Calculated properties

r²SCAN+rVV10 with HSE06 band edges run on GeO (space group Pca21), interstitial Ge, in the growth that favours it most finished: defect formation energy with E_F halfway between the VBM and CBM = 2.81 eV
hybrid DFT (HSE06) run on alpha-GaN, Al_{Ga}–Zn_{Ga} center finished: total magnetization for charge state q = 0 = 1 μB, total magnetization for charge state q = -1 = 0 μB
r²SCAN+rVV10 run on Pt0.619Nb0.381Se2 (space group P-3m1), random alloy finished: heat of mixing = 47.4 meV per atom, symmetric Margules parameter W = 0.603 eV per shared site, crystal density = 7.73 g cm⁻³, excess volume relative to Vegard's law = 4.1 %
DFT (r2SCAN) run on monoclinic MgGa2V3O8 (space group C2/m), (100) surface plane, MgVO4-terminated, with Ga beneath and, on the other side, Ga-terminated, with V2O4 beneath finished: average surface formation energy = 1.30 J/m2, mean direction-averaged surface stress (tensile positive) = 1.1 N/m